First-principles data

Pt2CuAl (P4/mmm), lithium substitutional on aluminum, Li doping level: 25%
functional: r2SCAN
density of states within about 0.4 eV of the Fermi level: 0.356 states/eV per atom

Hf12Te3S (P1)
functional: HSE06
density of states within about 0.4 eV of the Fermi level: 0.469 states/eV per atom
energy of mixing from Hf3Te and Hf3S in the I-4 structure: 18.50 meV/atom

NiAu7 (Fm-3m), neutral gold self-interstitial, 32 atoms/cell
functional: HISS
remark: doubtful: the average over energy may be far from the value at the Fermi level itself, and can even change the other way
density of states within about 0.4 eV of the Fermi level: 0.252 states/eV per atom

VMo2NbS8 (Cm), neutral antisite sulfur on the molybdenum sublattice (site 2 of 2), 24 atoms/cell
functional: BEEF-vdW
density of states within about 0.4 eV of the Fermi level: 0.439 states/eV per atom

TaNb2W4Mo (Pmmm), zirconium substitutional on niobium, 1 out of 8
functional: HSE06
density of states within about 0.4 eV of the Fermi level: 0.484 states/eV per atom

La2MnRh4Ge3 (P-4m2), neutral rhodium vacancy defect (site 2 of 3), 30 atoms/cell
functional: PBEsol
remark: not the ground state
density of states within about 0.4 eV of the Fermi level: 0.667 states/eV per atom
spin polarisation near the Fermi level: -6.86 %
net spin moment of the cell: 11.05 μB
largest spin moment on one atom: 3.528 μB

Au3Cu8 (C2/m)
functional: BLYP
density of states within about 0.4 eV of the Fermi level: 0.281 states/eV per atom

Ba2Mg17 (R-3m), calcium substitutional on barium, 1 out of 4
functional: r2SCAN-L
density of states within about 0.4 eV of the Fermi level: 0.508 states/eV per atom

Ti2IrAl3 (P63/mmc), neutral titanium vacancy defect, 36 atoms/cell
functional: HSE06
density of states within about 0.4 eV of the Fermi level: 0.430 states/eV per atom
spin polarisation near the Fermi level: 19.26 %
net spin moment of the cell: 12.36 μB
largest spin moment on one atom: 1.040 μB

LaSnBi2 (P4/mmm)
functional: WC
density of states within about 0.4 eV of the Fermi level: 0.624 states/eV per atom

Sr3Ag3Zn8 (C2/m), aluminum substitutional on zinc (5-fold site), 1 out of 16
functional: r2SCAN+D4
density of states within about 0.4 eV of the Fermi level: 0.428 states/eV per atom

Ti3Ga (Pm-3n), neutral hydrogen at an interstitial site, 32 atoms/cell
functional: vdW-DF3-opt2
density of states within about 0.4 eV of the Fermi level: 1.305 states/eV per atom